First-principles data

| Formula | Symmetry | Method | Magnetic moment per atom [μ_B/atom] |
|---|---|---|---|
| Ta(BF4)F4 | C2/m | r2SCAN+rVV10 | 0.00 |
| BiSbS | P4/nmm, tetragonal | r2SCAN+rVV10 | 0.00 |
| Sr3Al2P4 | C2/c, monoclinic | r2SCAN meta-GGA | 0.00 |
| WNiCu2 | Pmm2, orthorhombic | r2SCAN meta-GGA | 0.00 |